First-principles data

Q: What does HSE06//r²SCAN+rVV10 give for rearranged bare monoclinic HfO2(001) after replacement of 0.9 O/nm² with 2 Br each (1.05 nm² cell)?
A: The shift of the vacuum level from the unmodified surface, relative to the potential deep in the slab is 0.33 eV.

Task: estimate the RPBE//r²SCAN+rVV10 result for initially bare Si(100), with buckled dimers (p(2×2)), after adsorbing 3.4 Cl per nm² (1.18 nm² cell) (remark: r2SCAN+rVV10 missed its lab check on level shifts).
Answer: shift of the vacuum level from the unmodified surface, relative to the potential deep in the slab 0.46 eV

Task: estimate the RPBE//r²SCAN+rVV10 result for SiO2(0001) (α-quartz, initially bare, Si-O-Si terminated) after O → 2 F substitution at 1.4 sites/nm² (1.44 nm² cell).
Answer: shift of the vacuum level from the unmodified surface, relative to the potential deep in the slab 0.14 eV